Calculated properties

Mo2W2Se7Te in P3m1, neutral Te interstitial (Te_i), 36-atom host supercell by GFN1-xTB (tight binding) → theoretical highest occupied to lowest unoccupied eigenvalue gap 0.056 eV